amorphous InGaZnO4 of low density (5.24 g/cm³), Ga atom (neighbours O at 1.82, 1.83, 1.88 and 1.89 Å; nearest metal Zn at 3.16 Å; 4.67 Å from the defect) at an O vacancy (charge +1; the missing O was bonded to 1 Ga and 2 Zn; nearest metals Ga at 1.8 Å, Zn at 2.0 Å, Zn at 2.2 Å, Zn at 3.0 Å and Ga at 3.6 Å)
functional: LAK on r²SCAN geometries
remark: a learned potential made the glass; this form is never the stable one in HSE06
local s spin magnetization inside the PAW sphere: 0.004 electrons
p-projected spin density integrated over the atomic PAW sphere: 0.005 electrons
atomic d spin population ρ_d within the PAW radius: 0.001 electrons